{"formula": "HfO2", "sg": "Pca21", "case": "Al on Hf's site next to N on O's site, charge +1, spin 1/2, on the O site with 3 Hf at a mean 2.10 Å, about C1 symmetry, nucleus: Hf with 6 O at 2.03 to 2.20 Å and 1 N at 2.34 Å, 2.34 Å from the atom with the most spin", "xc": "PBEsol on HSE06 geometries", "remark": "the electron may be partly the host's own; the isotropic part lacks core polarization", "isotropic hyperfine coupling constant of ¹⁷⁷Hf [MHz]": -12.9, "¹⁷⁷Hf anisotropic hyperfine parameter b (A∥ = a + 2b) [MHz]": -0.45}
{"formula": "cleavage of SiH2(NH2)-SiH3 at its Si-Si bond by the HF2⁻ anion in water, as a cluster model for silicon-rich nitride", "case": "plus 3 explicit H2O, etchant conc. 1 M, proceeding associatively", "xc": "ωB97M-V/C-PCM//B3LYP-D4", "remark": "this method missed its lab check", "free energy of the pre-reaction complex with respect to the isolated reactants at 25 °C [kJ/mol]": 44.0, "ΔG_TS1 relative to the sum of the isolated reactants (Si–F bond making, T = 25 °C) [kJ/mol]": 54.1, "Gibbs free energy at 25 °C of adduct intermediate Int1 referenced to the infinitely separated reactants [kJ/mol]": -5.8, "free energy of the second transition state (formation of the Si–F bond) relative to the isolated reactants at 25 °C [kJ/mol]": 12.5, "G_rel of intermediate 2 (adduct, 25 °C, reference: reactants at infinite separation) [kJ/mol]": -10.3, "free energy of the third TS referenced to infinitely separated reactants (Si–Si breaks) at 25 °C [kJ/mol]": 13.4}
{"formula": "amorphous SiO2 with one OH group to six Si (modelled as Si36O75H6)", "case": "one Cl2 molecule, at one cell's bottleneck, centred 0.73 Å from the nearest atom of the undisturbed glass, closest contact Cl to H 2.31 Å", "xc": "r2SCAN+rVV10", "remark": "not checked against measurements; the glass is a bond-switching model", "Ea for permeation (highest transition state on the easiest route through the glass vs. the free gas) [eV]": 0.88, "diffusion barrier (highest point on the lowest-barrier path through the glass, relative to the lowest-energy site) [eV]": 1.33, "zero-point energy correction to the permeation barrier [eV]": 0.03}
{"formula": "interstitial H near the interface of SiO2 on relaxed Si0.25Ge0.75(001)", "case": "1.0 Å deep in a-SiO2 from interface 2, 1 Ge + 1 Si bonded in charge state +1, 1 Si bonded in charge state -1", "xc": "hybrid DFT (HSE06)", "remark": "one site in one model; a metastable level; its depth differs with its charge; this method missed its lab check", "trap energy ET − EV for the 0/-1 transition, with respect to the Si0.25Ge0.75 valence band [eV]": 0.42, "depth of the (0/-1) level below the Si0.25Ge0.75 conduction band minimum [eV]": 0.41, "Et − Ev (0/-1), a-SiO2 [eV]": 4.80, "thermodynamic transition level (0/-1), energy below the conduction band minimum of amorphous SiO2 [eV]": 2.67}
{"formula": "porous organosilicate glass (SiCOH) with two methyl groups to three Si (modelled as Si27C18O45H54)", "case": "one NO molecule, at one cell's lowest site, centred 2.43 Å from the nearest atom of the undisturbed glass, closest contact O to H 2.72 Å", "xc": "rev-vdW-DF2 on r2SCAN+rVV10 geometries", "remark": "not checked against measurements; the glass is a bond-switching model; the search can miss sites where the gas takes an electron or reacts", "dissolution energy (referenced to the free gas, negative if favorable) [eV]": -0.20}
{"formula": "AlN", "case": "calcium–hydrogen defect pair (Ca_Al–H_i), charge +1, C1 symmetry, local vibrational mode: the highest of 3, mainly a stretch of N-H", "xc": "DFT (r2SCAN)", "vibrational frequency in the harmonic approximation [cm-1]": 3339, "wavenumber ν̃ in the harmonic approximation for ²H on the defect's H site [cm-1]": 2436, "harmonic wavenumber after ¹⁴N → ¹⁵N isotope substitution at an N site 1.02 Å from the defect H atom [cm-1]": 3332}
{"formula": "bond-breaking step N2H4* → NH2NH* + hydrogen adatom on molybdenum (110) with a preadsorbed CO density of 12.5 nm⁻²", "case": "in-plane cell area 1.12 nm²", "xc": "RPBE//rev-vdW-DF2", "remark": "the reactant is unbound in this method, so this means little", "Ea from the adsorbed reactant [eV]": 1.33}
{"formula": "bilayer of boron phosphide on MoSSe (Se-Mo-S from the bottom) in AbA Cb stacking", "case": "stacking listed bottom to top, anions in uppercase, layers strained to a common in-plane lattice constant", "xc": "rev-vdW-DF2", "remark": "not checked against measurements", "energy of the valence band top measured from the vacuum level above [eV]": -5.385, "conduction band edge with respect to the vacuum level above the slab [eV]": -4.421}